SrCaFe4As4 (Cmmm, #65) by GGA-PBEsol => mean nearest-neighbour (NN) distance of calcium for a coordination number of 16 3.226 angstrom